DFT results

According to r²SCAN, F on N's site in a stack of amorphous HfO2 between TiN(001) electrodes with 5.2 more O per nm² (in the electrode's outer plane at interface 1, at a site bonded to 1 Hf + 5 Ti, 8.6×10¹³ per cm²) (remark: one site in one model; includes another atom's leaving its site; another form of the defect shifts it differently; includes a wider rearrangement of the stack; only its sign was checked against measurements) has a ΔΦ_B,n (> 0 when the effective work function increases) of -0.42 eV. At the HSE06 on r2SCAN geometries level, an O atom (bonded to 1 In, 1 Ga and 1 Zn; 3.47 Å from the defect) at an O vacancy holding one H (charge -1; as H on metal; the missing O was bonded to 2 In and 2 Zn; nearest metals In at 2.0 Å, Zn at 2.0 Å, In at 2.5 Å, Zn at 2.8 Å and Ga at 3.6 Å) in amorphous-phase InGaZnO₄ (remark: such values missed their lab check; a learned potential made the glass; it may ionize in a larger cell; metals trap two of the electrons, and in HSE06 such forms are almost never as stable as charge +1) shows a C_Q (e²qQ/h) of ¹⁷O of 5.37 MHz. At the transition-state theory on r2SCAN+rVV10 level, 1-hexyne adsorbed on amorphous Al2O3 with 7.2 OH per nm² (1.11 nm² cell) (remark: not checked against measurements; includes a surface proton's move; one patch of a glass that a learned potential made; the slab has a lower form) shows an Arrhenius activation energy for molecular desorption (250 °C) of 0.75 eV, a log10(A_des / s⁻¹) for molecular desorption at 250 °C of 17.1, a 150 °C rate constant for desorption as the intact molecule, as log10(k/s⁻¹) of 8.2, a 250 °C rate constant for desorption as the intact molecule, as log10(k/s⁻¹) of 9.9, a 350 °C rate constant for desorption as the intact molecule, as log10(k/s⁻¹) of 11.0 and a 450 °C rate constant for desorption as the intact molecule, as log10(k/s⁻¹) of 11.8. At the harmonic transition-state theory on r2SCAN+rVV10//rev-vdW-DF2 level, the reaction AlH(N(CH3)2)* → AlH* + N(CH3)2* on W(110) (remark: the same calculation in rev-vdW-DF2 missed its lab check on barriers) shows a log10 k_f(200 °C) in s⁻¹ of 6.0, a log10 k_f(300 °C) in s⁻¹ of 7.3, a log10 k_f(400 °C) in s⁻¹ of 8.3 and a log10 of the reverse rate coefficient in s⁻¹ per surface site at 300 °C, for unit coverages of the reacting species of 6.3.